Calculations on Ca$_{2}$CoCuN (space group P4/mmm, tetragonal) with DFT (r2SCAN) yield an elastic constant (C11) of 139 GPa, an elastic constant (C12) of 24.0 GPa, an elastic constant (C13) of 29.3 GPa, an elastic constant (C33) of 279 GPa, an elastic constant (C44) of 31.8 GPa and an elastic constant (C66) of 26.1 GPa.